First-principles data

Task: estimate the r2SCAN+rVV10 result for the reaction OH(surface) + 1/2 Cl2(g) → Cl(surface) + 1/2 O2(g) + 1/2 H2(g) on hydroxyl-terminated monoclinic-phase HfO2(001) carrying 7.6 bridging OH groups per nm², after 0.9 OH groups per nm² were each replaced by one Cl (surface area of 1.05 nm² per cell) (remark: not checked against measurements).
Answer: mean reaction energy between zero coverage and this coverage 1.60 eV